First-principles data

crystal  symmetry  method  result
CaPt₃Si  I4mm  r2SCAN meta-GGA  Pt 5d orbital occupancy per atom 9.1; normalized first moment of the occupied Pt 5d projected density of states about EF -3.71 eV; Si 3p orbital occupancy per atom 2.9; normalized first moment of the occupied Si 3p projected density of states about EF -4.75 eV
TeS2O8  C2/m  r2SCAN+rVV10  Te 5s orbital occupancy per atom 1.8; band center ε_5s − E_VBM of occupied Te states -8.85 eV; Te 5p orbital occupancy per atom 1.7; band center ε_5p − E_VBM of occupied Te states -5.74 eV; S 3p orbital occupancy per atom 1.2; band center ε_3p − E_VBM of occupied S states -6.21 eV